{"formula": "Ag2AsF8", "sg": "C2/m, No. 12", "xc": "HSE06+D3(BJ)", "calculated Eg [eV]": 0.00}
{"formula": "Sc2Bi2Sb2Te9", "sg": "Cm, No. 8", "xc": "r2SCAN+D3(BJ)", "me* [m0]": 1.02}
{"formula": "RbTl2TaSe4", "sg": "I-42m", "xc": "GAM", "remark": "without LO-TO splitting", "maximum zone-center phonon frequency (no LO-TO splitting) [cm^-1]": 255}
{"formula": "CrSi2-type TaGe2", "xc": "GGA-PBEsol", "calculated Eg [eV]": 0.00, "experiment": "band gap = 0 eV (C40, a metal, no gap)"}
{"formula": "fcc Fe", "case": "uniaxially strained by -0.5% along [110]", "xc": "MEAM (force field)", "energy difference ΔE with respect to the unstrained lattice [meV atom⁻¹]": -10.81, "applied uniaxial stress (σ > 0 for tension) [GPa]": 5.373}
{"formula": "LaCoH5", "sg": "Immm, No. 71", "xc": "r²SCAN", "D(E) averaged from about 0.2 eV below to about 0.2 eV above EF [states/eV per atom]": 0.100}
{"formula": "CuAgSiSSe2", "sg": "P21, No. 4", "xc": "r²SCAN", "median photon energy of the optical transitions [eV]": 4.768}
{"formula": "Rh2NiCuAl4", "sg": "Amm2, No. 38", "xc": "r²SCAN", "D(E) averaged from about 0.2 eV below to about 0.2 eV above EF [states/eV per atom]": 0.366}
{"formula": "CoPd2PtS6", "sg": "R-3, No. 148", "xc": "r²SCAN", "D(E) averaged from about 0.2 eV below to about 0.2 eV above EF [states/eV per atom]": 0.487}
{"formula": "Pb5ZnSe5Te", "sg": "P3", "xc": "mBJ", "calculated Eg [eV]": 1.30}
{"formula": "Mg2FeH6", "sg": "Fm-3m, No. 225", "case": "strained +4.5% in shear between [110] and [001]", "xc": "TPSS", "calculated Eg [eV]": 2.08}
{"formula": "SiSSe", "sg": "P21/c, No. 14", "xc": "r2SCAN+D3(BJ)", "atomic volume [Å^3/atom]": 24.9}
{"formula": "V2GeO6", "sg": "C2/m, No. 12", "case": "alternating spin-up and spin-down (010) planes", "xc": "GGA-PBEsol", "atomic volume [Å^3/atom]": 10.1}
{"formula": "La4AsTe3", "sg": "Cmmm, No. 65", "xc": "GGA-PBEsol", "E_f [eV atom⁻¹]": -1.62}
{"formula": "Ta4AuC2As", "sg": "P-6m2", "case": "+1.6% biaxial strain in the (0001) plane, other dimensions held", "xc": "PET-MAD-S 1.6 (machine-learned potential)", "energy difference ΔE with respect to the unstrained lattice [meV atom⁻¹]": 9.696, "mean in-plane stress σ∥ (positive = tensile) [GPa]": 6.589}
{"formula": "Ba3SiS4O", "sg": "R3m, No. 160", "case": "under 2 GPa pressure", "xc": "HSE", "atomic volume [Å^3/atom]": 26.8}